{"compound": "β-strontium orthosilicate", "system": "Fe incorporated on the Sr sublattice, site 4e at 0.31 0.16 0.08, in the growth that favours it most", "method": "r2SCAN with HSE06 band edges", "E_f(q = +2, EF = E_VBM) [eV]": -1.83, "E_f(q = +1, EF = E_VBM) [eV]": -0.72}
{"compound": "SrY2Sn2", "space_group": "P4/mbm", "method": "r2SCAN meta-GGA", "main component Vzz of the EFG tensor at Y [×10²¹ V/m²]": 2.48, "(Vxx − Vyy)/Vzz at the Y site": 0.04, "main component Vzz of the EFG tensor at Sr [×10²¹ V/m²]": 2.29, "(Vxx − Vyy)/Vzz at the Sr site": 0.26, "magnitude of the Sr quadrupole coupling constant [MHz]": 16.9, "highest nuclear quadrupole resonance frequency of strontium [MHz]": 2.80}
{"compound": "Fe4Pd3Pt2", "space_group": "C2/m", "method": "r2SCAN meta-GGA", "main component Vzz of the EFG tensor at Pt [×10²¹ V/m²]": 5.19, "(Vxx − Vyy)/Vzz at the Pt site": 0.51}
{"compound": "rhombohedral perovskite lanthanum aluminate", "system": "Al vacancy complexed with a H interstitial defect", "method": "HSE06 hybrid DFT", "remark": "a level of v_Al–H_i may be missing; shallow levels aren't counted", "lowest stable charge state [e]": -2}
{"compound": "MgMnP2O7", "space_group": "C2", "method": "r2SCAN+U", "√⟨u²⟩ per Cartesian component for Mg at 0 K [angstrom]": 0.051, "√⟨u²⟩ per Cartesian component for Mn at 0 K [angstrom]": 0.048, "√⟨u²⟩ per Cartesian component for P at 0 K [angstrom]": 0.039, "√⟨u²⟩ per Cartesian component for O at 0 K [angstrom]": 0.058}
{"compound": "Cr2PdAu6", "space_group": "C2/m", "method": "r2SCAN meta-GGA", "main component Vzz of the EFG tensor at Cr [×10²¹ V/m²]": -0.38}
{"compound": "Y4AuAl3", "space_group": "P4/mmm", "system": "197Au Mössbauer spectrum", "method": "r2SCAN meta-GGA", "Au quadrupole splitting [mm/s]": -0.38, "main component Vzz of the EFG tensor at Au [×10²¹ V/m²]": -3.56, "(Vxx − Vyy)/Vzz at the Au site": 0.00}
{"compound": "cubic Y2O3 (110)/cubic CsPbBr3 (110) junction", "method": "r2SCAN+rVV10 with HSE06 band edges", "remark": "this method missed its lab check", "CBM of Y2O3 relative to CsPbBr3 [eV]": 2.34}
{"compound": "Sc2CoPtGa4", "space_group": "Amm2", "method": "r2SCAN meta-GGA", "main component Vzz of the EFG tensor at Pt [×10²¹ V/m²]": 14.3, "(Vxx − Vyy)/Vzz at the Pt site": 0.15}
{"compound": "amorphous lanthanum-oxygen (40 at.% La and 60 at.% O)", "system": "Cu incorporated on the La site, mean over sites", "method": "HSE06 hybrid DFT", "remark": "this method missed its lab check; a learned potential made the glass", "unrelaxed charge transition level from E_VBM, -2 → -1 in the -2 geometry [eV]": 0.44, "-2 → -1 charge transition level below the conduction band bottom, atoms fixed in the relaxed structure of charge state -2 [eV]": 4.33}
{"compound": "P63/mmc Ti2AlN(0001) on Pnna BiTaO4(100)", "method": "r2SCAN+rVV10 with HSE06 band edges", "remark": "this method failed a lab check: a barrier's change between two metals on one substrate", "Ec − EF at the interface [eV]": 0.29}
{"compound": "Nb3AuC2", "space_group": "P63/mmc", "system": "197Au Mössbauer spectrum", "method": "r2SCAN meta-GGA", "Au quadrupole splitting [mm/s]": -3.24, "main component Vzz of the EFG tensor at Au [×10²¹ V/m²]": -30.5, "(Vxx − Vyy)/Vzz at the Au site": 0.00}
{"compound": "Co2NiInN", "space_group": "P4/mmm", "method": "r2SCAN with spin–orbit coupling", "local orbital moment on In for spin quantisation along the a axis [Bohr magnetons]": -0.002}
{"compound": "NaMnCrCl6", "space_group": "P-31c", "method": "r2SCAN with spin–orbit coupling", "Mn orbital moment for magnetization along the c axis [Bohr magnetons]": 0.005, "Mn orbital moment for magnetization along [1 −1 0] [Bohr magnetons]": 0.004}
{"compound": "CaFeIr", "space_group": "Imma", "method": "r2SCAN meta-GGA", "main component Vzz of the EFG tensor at Ir [×10²¹ V/m²]": -30.4, "(Vxx − Vyy)/Vzz at the Ir site": 0.38, "magnitude of the Ir quadrupole coupling constant [MHz]": 599, "highest nuclear quadrupole resonance frequency of iridium [MHz]": 307}
{"compound": "Cr3(PO4)4", "space_group": "Cccm", "method": "HSE06 hybrid DFT", "largest unsigned sphere-projected magnetic moment among chromium sites [Bohr magnetons]": 2.53, "largest unsigned sphere-projected magnetic moment among oxygen sites [Bohr magnetons]": 0.37}
{"compound": "SrAlCmO4", "space_group": "I4mm", "method": "r2SCAN with spin–orbit coupling", "magnetocrystalline anisotropy constant [MJ/m³]": 1.49, "magnetocrystalline energy [meV per magnetic atom]": 0.80}
{"compound": "trimolybdenum phosphide (Mo3P)", "space_group": "I-42m", "method": "r2SCAN meta-GGA", "energy width ΔE of the hyperbolic window [eV]": 0.00}
{"compound": "zinc-blende gallium arsenide", "system": "Zr incorporated on the Ga sublattice", "method": "HSE06 hybrid DFT", "(+/0) level relative to the valence band maximum [eV]": 1.05, "(+/0) level's depth below the conduction band minimum [eV]": 0.30}
{"compound": "CrSe2", "space_group": "P-3m1", "method": "r2SCAN with spin–orbit coupling", "Cr orbital moment for magnetization along the c axis [Bohr magnetons]": -0.013, "Se orbital moment for magnetization along the c axis [Bohr magnetons]": 0.005, "local orbital moment on Cr for spin quantisation along the a axis [Bohr magnetons]": -0.009, "local orbital moment on Se for spin quantisation along the a axis [Bohr magnetons]": 0.007}
{"compound": "Mg2Ir2Sn", "space_group": "Immm", "method": "r2SCAN meta-GGA", "main component Vzz of the EFG tensor at Ir [×10²¹ V/m²]": -24.4, "(Vxx − Vyy)/Vzz at the Ir site": 0.28}
{"compound": "I4/mcm Ba3SiO5(112) on Fm-3m LiI(110)", "method": "r2SCAN+rVV10", "work of separation (WoS) [J m⁻²]": 0.60}
{"compound": "manganese tetraboride (MnB4)", "space_group": "Pnnm", "method": "r2SCAN with spin–orbit coupling", "m_orb(Mn) for M ∥ b [Bohr magnetons]": -0.009}
{"compound": "Hf3Zr3MnSb2", "space_group": "P-62m", "method": "r2SCAN with spin–orbit coupling", "Hf orbital moment for magnetization along the c axis [Bohr magnetons]": -0.014, "Mn orbital moment for magnetization along the c axis [Bohr magnetons]": -0.042, "m_orb(Hf) for M ∥ b [Bohr magnetons]": -0.010, "m_orb(Zr) for M ∥ b [Bohr magnetons]": 0.004, "m_orb(Mn) for M ∥ b [Bohr magnetons]": -0.043}